| Crystal | Symmetry | Theory | Electronic DOS in a window of about ±0.2 eV centered on the Fermi energy [states/eV per atom] | Spin polarization near the Fermi level [%] | Largest local spin magnetic moment μ_spin [μ_B] |
|---|---|---|---|---|---|
| rhombohedral RuNi4 | R-3m, rhombohedral | r²SCAN+rVV10 | 1.362 | -46.75 | 0.798 |